Compound & System & Method & Remark & Initial-state O 1s BE shift due to the defect for the atom with the higher of 2 distinct values 2.7 Å from its center [eV] & Defect-induced initial-state ΔE$_B$(O 1s) for one atom at a distance of 2.8 Å from the defect center [eV] & Defect-induced initial-state ΔE$_B$(Si 2p) for one atom at a distance of 3.1 Å from the defect center [eV] & Defect-induced initial-state ΔE$_B$(O 1s) for one atom at a distance of 3.2 Å from the defect center [eV] & Defect-induced initial-state ΔE$_B$(O 1s) for one atom at a distance of 3.3 Å from the defect center [eV] & Defect-induced initial-state ΔE$_B$(Si 2p) for one atom at a distance of 3.5 Å from the defect center [eV] \\
\hline
a-SiO$_2$-coated a-InGaZnO$_4$ & interstitial O (charge 0; 1.6 Å into the amorphous SiO2 from the interface; nearest its centre are O at 0.0 Å, O at 1.4 Å and Si at 1.7 Å) in a stack & PBEsol on HSE06 geometries & atoms' shifts narrowly missed their lab check; one small model of the interface & 0.13 & 0.18 & 0.00 & 0.06 & 0.00 & -0.04 \\